{"compound": "Si0.5Ge0.5(100) surface with OH bound to the Si atom and H to the Ge atom of each dimer, on alternating sides of the row", "system": "surface Si atom (bonded to O and Ge, and to 2 F of the adsorbate; 0.4 Å below the adsorbate-free surface's top heavy atom) beside reacted F2 (split into 2 × F (on Si)), 0.82 nm⁻² coverage", "method": "HSE06 ΔSCF on r2SCAN+rVV10 geometries", "remark": "one random arrangement of the alloy; other products may be lower", "Si 2p3/2 BE (vs. E_vac of the adsorbate-free surface, one-point calibration to experiment) [eV]": 106.65, "Si 2p3/2 core-level shift with respect to the substrate line [eV]": 2.92}
{"compound": "pristine β-Si3N4(0001)", "system": "surface Si atom (bonded to 4 N; 0.3 Å below the adsorbate-free surface's top heavy atom) beside reacted MoF6 (split into F3Mo (on N) and 3 × F (on Si)), 0.67 nm⁻² coverage", "method": "HSE06 ΔSCF on r2SCAN+rVV10 geometries", "remark": "its lab check passed, but had no case like this; the surface is metastable, as it has a lower form; other products may be lower", "Si 2p3/2 BE (vs. E_vac of the adsorbate-free surface, one-point calibration to experiment) [eV]": 107.55, "Si 2p3/2 core-level shift with respect to the substrate line [eV]": 0.73}